formula & symmetry & case & theory & remark & result \\
\hline
Mo(110) surface with a 1/2 ML (2×1) oxygen overlayer in threefold sites & - & N atom (in C9H17HfN2; bonded to 2 C and Hf, and to Mo of the surface) of reacted HfCp(NMe2)3 (split into C9H17HfN2 (on Mo and O) and C2H6N (on Mo)), coverage 0.89 per nm² & RPBE ΔSCF on r2SCAN+rVV10 geometries & not checked against measurements; other products may be lower & core-level N 1s binding-energy shift (relative to N bonded to 2 C and Hf in gaseous HfCp(NMe2)3, a mean over 3 such atoms, after adding the adsorbate-free surface's work function) 0.30 eV \\
wurtzite gallium nitride & P6$_{3}$mc, No. 186 & scandium–indium defect pair ($\mathrm{Sc_{Ga}}$–$\mathrm{In_{Ga}}$), charge 0, atom: N with 2 Ga at 1.92 Å, 1 Sc at 2.05 Å and 1 In at 2.10 Å, 2.1 Å from the defect & r2SCAN ΔSCF & such values missed their lab check & E$_{B}$(N 1s) − E$_{B}$(N 1s, perfect crystal) -0.48 eV; initial-state N 1s binding-energy shift with respect to the pristine crystal -0.46 eV; final-state relaxation contribution to the N 1s BE shift from the perfect-lattice value -0.02 eV \\
Si3N4 on the polar faces of GaN & - & N atom (bonded to 1 H at 1.02 Å and 3 Ga at 1.93 to 1.95 Å; bonded to the added H; 0.9 Å into the GaN from the interface at the N face (000-1) of GaN) at interstitial H (charge +1; 0.2 Å into the amorphous Si3N4 from the interface at the N face (000-1) of GaN) in a stack & HSE06 ΔSCF & atoms' shifts narrowly missed their lab check; one small model of the interface & N 1s BE shift (reference: mean line position inside defect-free GaN) 1.48 eV \\
GaN with SiO$_{2}$ films on its polar faces & - & N atom (bonded to 4 Ga at 1.96 to 2.00 Å; 2.9 Å from the defect's centre; 1.6 Å into the GaN from the interface at the Ga face (0001) of GaN) at an N vacancy (charge -1; 3.9 Å into the GaN from the interface at the Ga face (0001) of GaN) in a stack & PBEsol ΔSCF on HSE06 geometries & atoms' shifts narrowly missed their lab check; one small model of the interface & N 1s chemical shift relative to the same atom in the absence of the defect -0.46 eV; initial-state contribution to the N 1s core-level shift relative to the same atom without the defect -0.28 eV; core-hole screening contribution to the N 1s shift with respect to the same atom in the absence of the defect -0.18 eV \\
adsorbate-free Cu(100) & - & N atom (in H3N2; bonded to 2 H and N, and to Cu of the surface) of the adsorbed product of the step N2H4 → NHNH2* + H* (N2H4 dissociates at a bond to H), coverage 0.99 per nm² & PBEsol ΔSCF on r2SCAN+rVV10 geometries & not checked against measurements; the product may have lower forms & work-function-corrected N 1s BE shift (adsorbate-free surface Φ added) relative to N bonded to 2 H and N in gas-phase N$_{2}$H$_{4}$ -0.94 eV \\
bare alpha-Al$_{2}$O$_{3}$ (0001) & - & N atom (bonded to 2 C and Ta, and to Al of the surface; N-C 1.48 to 1.49 Å, N-Ta 2.44 Å, N-surface Al 1.94 Å) of intact adsorbed Ta(NMe2)5, coverage 0.73 per nm² & HSE06 ΔSCF on r2SCAN+rVV10 geometries & not checked against measurements; partly dissociated, with a bond stretched by over 18%; at best metastable, as a reacted form is lower & shift of the N 1s binding energy relative to N bonded to 2 C and Ta in gaseous Ta(NMe2)5, mean over 5 alike atoms 0.57 eV \\
hydroxylated monoclinic HfO$_{2}$($\bar{1}$11) surface (2.3 terminal OH/nm², 2.3 bridging OH/nm²) & - & N atom (bonded to H and 2 C, and to Hf of the surface; donating an H bond to O) of intact adsorbed HNEt2, coverage 0.76 per nm² & PBEsol ΔSCF on r2SCAN+rVV10 geometries & not checked against measurements & core-level N 1s binding-energy shift (relative to N bonded to H and 2 C in gaseous HNEt2) -0.17 eV \\
(OH + H)/Si(100)-(2×1) (one pair per dimer, all OH on one side of the row) & - & N atom (in a molecule with no bond to the surface; bonded to 3 C; accepting an H bond from O) of intact adsorbed NMe3, coverage 0.85 per nm² & HSE06 ΔSCF on r2SCAN+rVV10 geometries & not checked against measurements; the surface is metastable, as it has a lower form & core-level N 1s binding-energy shift (relative to N bonded to 3 C in gaseous NMe3) -0.22 eV \\
clean monoclinic ZrO$_{2}$($\bar{1}$11) surface & - & N atom (bonded to 2 C and Si) of intact adsorbed SiH2(NEt2)2, coverage 0.75 per nm² & PBEsol ΔSCF on r2SCAN+rVV10 geometries & not checked against measurements & core-level N 1s binding-energy shift relative to N bonded to 2 C and Si in gaseous SiH2(NEt2)2 -0.48 eV \\
β-Si$_{3}$N$_{4}$ (0001) surface without adsorbates & - & N atom (bonded to 2 C and Ta; one of 3 alike) of intact adsorbed Ta(NMe2)5, coverage 0.67 per nm² & HSE06 ΔSCF on r2SCAN+rVV10 geometries & not checked against measurements; the surface is metastable, as it has a lower form; at best metastable, as a reacted form is lower & shift of the N 1s binding energy relative to N bonded to 2 C and Ta in gaseous Ta(NMe2)5, mean over 5 alike atoms 1.21 eV \\